Computed values

Q: What does r2SCAN+rVV10 give for Bi2O(SO2)S (space group Cmme)?
A: The formation enthalpy is -0.84 eV per atom.